Crystal & Symmetry & Case & Method & Result \\
\hline
HfTiSe2Te2 & P-3m1 & +0.5% uniaxial strain along [11-20] & rVV10 & lowest zone-centre optic mode frequency (negative when imaginary) 26.49 1/cm \\
Cu$_2$ZnSiS$_2$Se$_2$ & Fmm2, no. 42 & at 4 GPa & r²SCAN & lowest zone-centre optic mode frequency (negative when imaginary) 68.05 1/cm \\
trigonal Zn2Au2LaMg & P-3m1 & - & r²SCAN & lowest zone-centre optic mode frequency (negative when imaginary) 56.63 1/cm \\
NaAgCdS$_2$ & P3m1, no. 156 & - & GGA-PBEsol & lowest zone-centre optic mode frequency (negative when imaginary) 43.54 1/cm \\
CuGeSbTe & R3m, no. 160 & - & r²SCAN & lowest zone-centre optic mode frequency (negative when imaginary) 42.83 1/cm \\
Ti$_4$Pt & R-3m, no. 166 & - & GGA-PBEsol & lowest zone-centre optic mode frequency (negative when imaginary) 146.9 1/cm \\
PtPbF$_6$ & R-3, no. 148 & - & GGA-PBEsol & lowest zone-centre optic mode frequency (negative when imaginary) 85.11 1/cm \\
monoclinic AlNbO$_4$ & - & +2% biaxial strain in the (001) plane & GGA-PBEsol & lowest zone-centre optic mode frequency (negative when imaginary) 105.0 1/cm; average high-frequency dielectric constant 4.219; static refractive index n(0) averaged over directions 2.054 \\
MgPb$_2$Sn$_2$Se$_5$ & Imm2, no. 44 & - & MACE-MPA-0 (machine-learned potential) & lowest zone-centre optic mode frequency (negative when imaginary) -76.46 1/cm \\
CsRbCaBr$_4$ & I4mm, no. 107 & on the lattice of CsRbCaCl4 & GGA-PBEsol & lowest zone-centre optic mode frequency (negative when imaginary) 29.38 1/cm; average high-frequency dielectric constant 3.136; static refractive index n(0) averaged over directions 1.771; refractive index difference n$_e$ − n$_o$ 0.004 \\
Sr5OSe4 & I4/mmm & at 1 GPa & r²SCAN & lowest zone-centre optic mode frequency (negative when imaginary) -133.8 1/cm \\
NbRh$_2$Pd & P4/mmm, no. 123 & - & HSE & lowest zone-centre optic mode frequency (negative when imaginary) 97.25 1/cm \\